Calculated properties

When a (11-20)-oriented surface of Al3InP3Sb [R3m] (film 10.1 angstroms in thickness) is calculated with GGA-PBEsol, the ionization potential is 5.02 eV.
We ran DFT-LDA on the (11-20) surface of Rb4KH5 [R-3m] (8.3 Å film) and found that its ionization potential is 3.44 eV.
When Ni2TiHfSi2 [Amm2] is calculated with r²SCAN (remark: doubtful: two programs disagree under PBEsol), the lattice constant a is 3.626 Å and the lattice constant b is 3.508 Å.
When a sheet of B2S2O9 [C2] (2 layers) is calculated with HSE06+D3 (remark: doubtful: the cell may not be fully relaxed), the height between the outermost atoms is 15.91 Å and the mean spacing of the layers is 8.760 Å.
We ran HSE06+D3(BJ) on As substituting for S (site 3 of 3) in TaMo3S6Se2 [P-6m2] (1 in 18) (remark: doubtful: it includes the strain energy of another functional's geometry) and found that its substitution energy is 2.09 eV.
We ran DFT-LDA on the In(i)× defect in GaInBP3 [Imm2] (30-site supercell, all Δμ = 0 relative to the elemental phases) (remark: doubtful: it includes the strain energy of another functional's geometry) and found that its defect formation energy is 0.92 eV.
When the (110) surface of TiVRhGa [F-43m] (10.8 Å film) is calculated with DFT-LDA (remark: doubtful: it includes the strain energy of another functional's geometry), the surface energy is 2.31 J/m².
We ran SevenNet-l3i5+D3(BJ) (machine-learned potential) on the Cu(Mg) defect (site 2 of 2) in Zn3Cd3Mg2S8 [Pm] (1 in every 4 substituted) and found that its substitution energy is 2.89 eV.
We ran r²SCAN+rVV10 on CoRu3WSi5 [P4mm] and found that its energy of formation is -0.40 eV per atom.
We ran r²SCAN+SOC on a (110)-oriented surface of ZrHf4C5 [I4/m] (film 15.5 angstroms in thickness) and found that its work function is 3.82 eV.
When a neutral Si-on-Ge antisite (site 2 of 5) in Ge5Si4C [Imm2] (50-atom cell, from the pure elements) is calculated with DFT-LDA (remark: doubtful: it includes the strain energy of another functional's geometry), the defect formation energy is 0.01 eV.
When PtLaGeSi [P21/m] is calculated with HISS, the density of states within about 0.4 eV of the Fermi level is 0.283 states/eV per atom.
We ran r²SCAN+rVV10 on Zn3Au2Ni [P4/mmm] and found that its density of states within about 0.2 eV of the Fermi level is 0.332 states/eV per atom.
When the W(Li) defect in Zr3Li [I4/mmm] (1 in every 8 substituted) is calculated with r²SCAN, the density of states within about 0.4 eV of the Fermi level is 1.055 states/eV per atom.
When Ti3CN2 [Cmcm] is calculated with GGA-PBEsol, the energy of formation is -1.62 eV per atom.
When the S(O) defect (site 5 of 5) in silicon dioxide [Cmc21] (6.25% S substitution) is calculated with HSE, the theoretical widest gap near the Fermi level is 6.099 eV and the theoretical gap between filled and empty levels is 6.099 eV. In the lab, undoped SiO2 (quartz, P3121) shows a band gap of 9.0 eV (approximate).